According to r²SCAN, magnesium cadmium zinc arsenide (MgCdZnAs2) (No. 137) has a magnetic moment of 0.00 μB per atom. According to HSE06, thallium lanthanum niobium oxide (TlLa11Nb4O28) (No. 1) has a magnetic moment of 0.00 μB per atom. At the r²SCAN level, lithium cobalt nitride (Li2CoN) (No. 14) (remark: the magnetic order is undecided) shows a magnetic moment of 0.00 μB per atom. According to r²SCAN, the Y-Ni compound Y7Ni22 (No. 225) has a magnetic moment of 0.15 μB per atom.